DFT results

| Compound | Space group | Functional | Remark | Result |
|---|---|---|---|---|
| AlTiTaN4 | No. 119 | r²SCAN | - | cell volume per atom 10.5 Å³ per atom |
| NiGa2ZrN4 | No. 8 | r²SCAN | the magnetic order is undecided | largest atom-resolved magnetic moment 1.45 Bohr magnetons; net magnetization 0.25 T |
| LiZn2ScS4 | R-3m | r²SCAN | - | magnetic moment 0.00 μB per atom |
| CaCr6Sn | R-3 | r²SCAN | - | largest atom-resolved magnetic moment 3.21 Bohr magnetons; net magnetization 0.00 T; magnitude of the spin polarisation of the Fermi-level density of states 0.00 %; energy by which FM order is favored over the best competing order -733 meV per magnetic atom |
| SnNbSe4 | No. 194 | r²SCAN+rVV10 | - | E_form -0.50 eV atom⁻¹ |
| Al4As2Se3 | No. 1 | r²SCAN+rVV10 | - | calculated direct gap Eg^dir 2.14 eV |
| Fe2MoO6 | No. 60 | r²SCAN+U | - | density 4.50 g/cc |
| SrGa2Sb2 | P63/mmc | r²SCAN+rVV10 | - | magnetic moment 0.00 μB per atom |